DFT results

LiAgPa2S6 (R3, no. 146) / r2SCAN meta-GGA / CBM effective mass 5.50 m_e
Li4As2O7 (P-1, no. 2) / r2SCAN meta-GGA / CBM effective mass 0.63 m_e
C22H13IO2 (P-1, no. 2) / r²SCAN+rVV10 / CBM effective mass 6.60 m_e
C7H7Cl2CuNO (P-1, no. 2) / r²SCAN+rVV10 / CBM effective mass 30.00 m_e
Ca4SiP4 (P-43n, no. 218) / r2SCAN meta-GGA / CBM effective mass 0.93 m_e
Er2HfS5 (Pnma) / r2SCAN meta-GGA / CBM effective mass 0.74 m_e
CaLa2GeO6 (R-3) / r2SCAN meta-GGA / CBM effective mass 7.70 m_e
Na2CaNiF6 (P2_1/c, no. 14) / r²SCAN+U / CBM effective mass 28.00 m_e
Eu2Ti2O7 (Fd-3m) / r2SCAN meta-GGA / CBM effective mass 8.40 m_e
FrNaH2 (P4/nmm, no. 129) / r2SCAN meta-GGA / CBM effective mass 0.45 m_e
K3TcO4 (Pmn21) / r2SCAN meta-GGA / CBM effective mass 9.70 m_e
CsHoZnSe3 (Cmcm) / r²SCAN+rVV10 / CBM effective mass 0.58 m_e
NaLiSiAs2 (C2/m, no. 12) / r2SCAN meta-GGA / CBM effective mass 0.19 m_e
Cd2BiI (I-42d, no. 122) / r²SCAN+rVV10 / CBM effective mass 0.05 m_e
ordered Cs0.75K0.25Te (Immm, no. 71) / r²SCAN+rVV10 / CBM effective mass 0.39 m_e
CsAgThSe3 (Cmcm, no. 63) / r²SCAN+rVV10 / CBM effective mass 1.20 m_e
TlBS2 (R-3m) / r2SCAN meta-GGA / CBM effective mass 1.20 m_e
LiBa3IrO6 (C2/c, no. 15) / r2SCAN meta-GGA / CBM effective mass 12.00 m_e
Cd3VCl8 (R-3m) / r²SCAN+U+rVV10 / CBM effective mass 0.42 m_e
Rb6PoO6 (R-3, no. 148) / r2SCAN meta-GGA / CBM effective mass 0.55 m_e
ZnMn2SnO6 (R3, no. 146) / r²SCAN+U / CBM effective mass 1.20 m_e
Na3OsCl8 (C222, no. 21) / r²SCAN+rVV10 / CBM effective mass 10.00 m_e
Rb3MnH8 (P6_3mc, no. 186) / r2SCAN meta-GGA / CBM effective mass 16.00 m_e
UCl2F2 (C2/m, no. 12) / r²SCAN+rVV10 / CBM effective mass 27.00 m_e